First-principles data

When Th3As4 in I-43d is calculated with r²SCAN+rVV10, the ρ is 9.47 g/cm³, the energy above the lowest-energy combination of other phases is -120 meV per atom and the atomisation energy per atom is 6.04 eV atom⁻¹.

We ran r²SCAN, against HSE06's band edges on substitutional gallium on the tin site in SnDySbO6 in P312 (remark: 4f levels left out) and found that its EA − EV of the dopant is 1.48 eV.

When the (311) surface of Nb3Pt in Fm-3m is calculated with DFT (r2SCAN), the surface energy σ is 2.44 J/m^2.

We ran B3LYP, of the electrons alone, at long wavelengths on GaAg8La7O16 in Cm and found that its refractive index is 2.017 and its birefringence magnitude is 0.040.

We ran DFT (r2SCAN) on Al6HfLi in Fm-3m and found that its modulus of rigidity (G) is 62 GPa and its Young's modulus of elasticity is 153 GPa.

We ran DFT (LDA) on the In2PdLa(130) surface in Cmcm and found that its surface energy σ is 1.07 J/m^2.

We ran DFT (r2SCAN) on IrCo in Pmma and found that its volume is 12.6 Å³ per atom.

We ran DFT (r2SCAN) on the Th2Se3(301) surface in Pnma and found that its WF is 3.54 eV.

We ran r²SCAN+U on CoSb2O6 in P-31m and found that its minimum site-exchange energy of two unlike atoms is 3.25 eV.

When K2ZrO3 in Pnma is calculated with hybrid DFT (HSE06), the computed energy band gap is 5.38 eV.

When the neutral selenium vacancy in In2Cd3Se6 in R3 is calculated with DFT (r2SCAN), the total magnetic moment change ΔM upon vacancy formation is 0.00 μ_B.

We ran DFT (r2SCAN) on the Sn2Ba3(100) surface in P4/mbm and found that its WF is 2.16 eV.

When CaIn in I4/mmm is calculated with DFT (r2SCAN), the volume is 28.2 Å³ per atom.

When S vacancy in GeSi2S6 in C2/c is calculated with the study of a defect (r²SCAN, against HSE06's band edges), the defect formation energy E_f (EF at midgap, most favorable chemical potentials) is 1.32 eV.

We ran the study of doping limits (r²SCAN, against HSE06's band edges) on SrPH in Pnma and found that its p-type doping limit above the VBM is 0.17 eV and its upper limit of the Fermi level under n-type doping, measured down from the CBM is 0.22 eV.

When the ordered Cu2Te0.5Se2.5(100) surface in Pmmn is calculated with DFT (r2SCAN), the surface energy σ is 0.25 J/m^2.

We ran band alignment (HSE06, as a correction to r²SCAN+rVV10) on the zircon-type VScO4(100) surface in I41/amd and found that its barrier height min(Φe, Φh) from InP at the HSE06 level is -0.66 eV, its hole barrier height Φh from InP (HSE06, most stable facet) is 3.40 eV and its HSE06 conduction band offset relative to InP for the most stable surface is -0.66 eV.

We ran r²SCAN+rVV10 on Sc2Nb3Si3 in Amm2 and found that its ρ is 5.47 g/cm³, its energy above the lowest-energy combination of other phases is 27 meV per atom, its atomisation energy per atom is 6.15 eV atom⁻¹ and its density of states at the Fermi energy is 0.38 per eV per atom.

When GaHg2CuTe4 in Pmn21 is calculated with the study of doping limits (r²SCAN+rVV10, against HSE06's band edges), the upper limit of the Fermi level under n-type doping, measured down from the CBM is 0.18 eV and the p-type doping limit above the VBM is -0.09 eV.

We ran hybrid DFT (HSE06) on CuYBaSe3 in Cmcm and found that its computed minimum direct energy gap is 2.08 eV and its computed electronic band gap Eg with SOC included is 1.68 eV.

When the Mn2Bi3O6Cl(010) surface in P2/c is calculated with the study of adsorption in HSE06 (starting from r²SCAN's structures), the ΔE_ads(CO) at the HSE06 level is 0.00 eV.

When the Pd5Se4(10-3) surface in P21/c is calculated with RPBE, the surface energy σ is 0.32 J/m^2.

We ran DFT (r2SCAN) on Al4Co5Mn in P4/mmm and found that its ΔEf is -0.45 eV atom⁻¹.

We ran band alignment (HSE06, as a correction to r²SCAN+rVV10) on the In2Te5(001) surface in Cc and found that its energy difference EC − E(H⁺/H₂) at pH 7 (HSE06, vacuum scale) is 0.29 eV, its HSE06 driving force for water oxidation at pH 7 is -0.09 eV and its limiting overpotential available for splitting neutral water on the most stable crystal face at the HSE06 level is -0.09 eV.